Computed values

Within r2SCAN+rVV10, the reaction B2H6(g) → BH3* + BH3(g) (dissociative adsorption) at the two atoms of one dimer (bare Si and bare Si) on otherwise hydrogen-terminated silicon (001)-(2×1) with one gallium atom in the nearest equivalent top site not bonded to the reaction site (no Ga–H bond, A = 2.36 nm²) (remark: not checked against measurements) is found to have an adsorption energy before reaction (negative if bound) of -0.45 eV and a reaction energy ΔE, separated reactants → separated products of -0.16 eV.
The ligand transfer F* + BBr3 → Br* + BFBr2, which hands Br to a top Zn atom (originally bonded to 4 F and 1 O) on fluorinated hexagonal wurtzite (P6_3mc) ZnO(10-10) with 11.9 F/nm² (in-plane supercell area: 1.34 nm2) was studied in ωB97M-V//r2SCAN+rVV10 (remark: not checked against measurements; the surface is metastable, as it has a lower form), where its adsorption energy before reaction (negative if bound) equals -1.24 eV, its overall reaction energy, separated reactants to separated products equals -1.41 eV, its reaction energy from the separated reactants to the adsorbed products, before desorption equals -2.43 eV and its product desorption energy equals 1.02 eV.
The ligand transfer F* + TiCl4 → Cl* + TiFCl3, which hands Cl to a top Hf atom (originally bonded to 5 F and 3 O; already with 1 Cl in place of as many F) on fluorinated m-HfO2(-111), F areal density 18.3 × 10¹⁴ cm⁻² (in-plane supercell area: 1.31 nm2) was studied in RPBE//r2SCAN+rVV10 (remark: not checked against measurements; the starting surface has a lower form; the surface is metastable, as it has a lower form), where its adsorption energy before reaction (negative if bound) equals 1.34 eV and its reaction energy from the separated reactants to the adsorbed products, before desorption equals 1.72 eV.
The reaction O-Sn(NMe2)3* + NH3 → O-Sn(NH2)(NMe2)2* + HNMe2 (co-reactant's ligand exchange; following O-H* + Sn(NMe2)4 → O-Sn(NMe2)3* + HNMe2; the grafted Sn is bonded to one O of the surface) on α-cristobalite SiO2(101) with 4.9 single silanols per nm² (1.63 nm² cell) was studied in r2SCAN+rVV10 (remark: not checked against measurements), where its adsorption energy before reaction (negative if bound) equals -0.75 eV, its reaction energy ΔE, separated reactants → separated products equals 0.01 eV, its reaction energy for the lowest-energy site found, between separated reactants and separated products equals -0.07 eV, its reaction energy from separated reactants to adsorbed products, before desorption equals -0.91 eV and its desorption energy of the gaseous product equals 0.93 eV.
The ligand transfer O* + CCl4 → O-CCl3* + Cl*, which hands Cl to a top Zr atom (originally bonded to 6 O) on bare (-111) surface of monoclinic ZrO2 (in-plane supercell area: 1.33 nm2) was studied in HSE06-D3(BJ)//r2SCAN+rVV10 (remark: not checked against measurements), where its adsorption energy before reaction (negative if bound) equals -0.88 eV.
Within HSE06-D3(BJ)//r2SCAN+rVV10, the etch step (*Si)2(*SiF)GeF + HF(g) → (*Si)(*SiF)GeF2 + *SiH (HF breaking the Ge-Si back bond; Ge in place of the reacting Si atom) on F-terminated Si(100)-(2×1), one F per dimer atom (in-plane supercell area: 1.18 nm2) (remark: not checked against measurements) is found to have an adsorption energy before reaction (negative if bound) of -0.46 eV and a ΔE from the separated reactants to the product of 0.27 eV.
Within RPBE//r2SCAN+rVV10, the reaction O-H* + Hf(NMe2)4 → O-Hf(NMe2)3* + HNMe2 (first ligand exchange) on OH/NH-terminated β-Si3N4(0001) (6.0 OH nm⁻², 6.0 NH nm⁻²) (1.50 nm² simulation cell) (remark: not checked against measurements) is found to have an adsorption energy before reaction (negative if bound) of 1.13 eV, a reaction energy ΔE, separated reactants → separated products of -0.54 eV, a reaction energy from separated reactants to adsorbed products, before desorption of 0.19 eV and a desorption energy of the gaseous product of -0.73 eV.
The reaction MeOH → OMe* + H* (dissociative adsorption) on (0001)-oriented Ru surface carrying 25% of a monolayer of O in hcp hollows with 2×2 ordering (1.01 nm² simulation cell) was studied in r2SCAN+rVV10 (remark: not checked against measurements), where its adsorption energy before reaction (negative if bound) equals -1.15 eV, its ΔE_rxn from the separated reactants to the product equals -0.43 eV and its reaction energy ΔE, separated reactants → product, at the most favorable site found equals -1.11 eV.
The reaction aniline → NHPh* + H* (dissociative adsorption) on clean (110) surface of W (1.13 nm² simulation cell) was studied in r2SCAN+rVV10 (remark: not checked against measurements), where its adsorption energy before reaction (negative if bound) equals -3.68 eV, its ΔE_rxn from the separated reactants to the product equals -3.82 eV and its reaction energy ΔE, separated reactants → product, at the most favorable site found equals -4.29 eV.
Within HSE06-D3(BJ)//r2SCAN+rVV10, the ligand transfer F* + Hacac → acac* + HF, which hands acac to a top Al atom (originally bonded to 3 O and 3 F) on fluorinated α-Al2O3(0001), with 15.3 F per nm² (1.37 nm² cell) (remark: not checked against measurements) is found to have an adsorption energy before reaction (negative if bound) of -0.51 eV and a reaction energy from the separated reactants to the separated products, in the surface's lowest form found of 1.41 eV.
Within rev-vdW-DF2//r2SCAN+rVV10, the etch step (*Ge)2(*GeCl)GeCl + H2O(g) → (*Ge)2GeCl(OH) + *GeHCl (H2O breaking the Ge-Ge dimer bond) on Ge(100)-(2×1), with one Cl on each dimer atom (1.28 nm² cell) (remark: not checked against measurements) is found to have a reactant adsorption energy (negative if bound) of -0.36 eV, a reaction energy ΔEr (product relative to isolated reactants) of 0.62 eV and a ΔE_rxn (separated reactants → product, best site found) of 0.51 eV.
The etch step CF4(g) → CF3 (on 1 O and 1 Sr) + F (on 4 Sr and 1 Ti) (CF4 breaking its C-F bond) on bare SrO-terminated tetragonal SrTiO3(001) (in-plane supercell area: 1.21 nm2) was studied in ωB97M-V//r2SCAN+rVV10 (remark: not checked against measurements), where its adsorption energy before reaction (negative if bound) equals -0.29 eV and its ΔE from the separated reactants to the product equals -3.35 eV.